Calculated properties

MoSi₈Ti₂W in #21 was studied in PET-OMAD-S (machine-learned potential), where its G_H equals 119.0 GPa, its isotropic Young's modulus in the Voigt–Reuss–Hill (VRH) scheme equals 289.0 GPa, its highest zone-center phonon frequency of the computed cell equals 441.9 1/cm, its formation energy referenced to the F222 phases of TiWSi₄ and TiMoSi₄ equals -0.537 meV/atom, its Poisson's ratio (Voigt–Reuss–Hill average) equals 0.214 and its isotropic aggregate V_P equals 7.295 km s⁻¹.

PdPtSi₂ in #26 was studied in DFT-r2SCAN, where its cell length a equals 3.533 Å, its lattice parameter b equals 6.046 Å, its c equals 5.600 Å, its ρ equals 9.931 g cm⁻³, its average distance from each atom to its closest neighbor equals 2.429 Å and its shortest nearest-neighbor distance equals 2.409 Å.

GeO₄Ti(010) surface in #65 (16.1 Å film) was studied in DFT-PBEsol, where its average distance from each atom to its closest neighbor equals 1.878 Å, its film thickness measured between the outermost atomic centers equals 15.45 Å and its shortest nearest-neighbor distance equals 1.804 Å.

A Sn-for-Al substitution (site 5 of 5) in Al₅GaN₆ in #8 (10% Sn) was studied in vdW-DF-C09, where its theoretical maximum gap around the Fermi energy equals 2.824 eV and its theoretical HOMO-LUMO gap equals 0.000 eV.